Bi4O5F2 in P-1 by r²SCAN => ⟨q_Bader⟩(Bi) 1.94 e, ⟨q_Bader⟩(O) -1.24 e, ⟨q_Bader⟩(F) -0.80 e
Cs2Y2NpSe6 in C2/m by r²SCAN+rVV10 => ⟨q_Bader⟩(Cs) 0.80 e, ⟨q_Bader⟩(Y) 1.97 e, ⟨q_Bader⟩(Np) 1.92 e, ⟨q_Bader⟩(Se) -1.24 e